When the O–Si complex (O_i–Si_Hf) in HfZrO4 in Pc (polar orthorhombic phase, Hf and Zr in alternate (001) planes, charge -1, spin 1/2, about C1 symmetry, nucleus: Zr with 8 O at 2.13 to 2.45 Å, 2.29 Å from the atom with the most spin) is calculated with r2SCAN on HSE06 geometries (remark: this charge is never the stable one; the isotropic part is numerically unsure by about 3 MHz; the isotropic part lacks core polarization; in a test radical the isotropic part was over 25% off the all-electron value), the isotropic hyperfine parameter a for zirconium-91 is 9.03 MHz.

We ran DD-PBE0 on HSE06 geometries on the Nb–Cl complex (Nb_Zr–Cl_O) in monoclinic ZrO2 (charge 0, spin 1, on the O site with 3 Zr at a mean 2.09 Å, about C1 symmetry, nucleus: Zr with 6 O at 2.04 to 2.26 Å and 1 Cl at 2.62 Å, 3.6 Å from the atom with the most spin) (remark: hardly checked against measurements for such a metal; the isotropic part is numerically unsure by about 3 MHz; the isotropic part lacks core polarization) and found that its isotropic hyperfine parameter a for zirconium-91 is -4.14 MHz.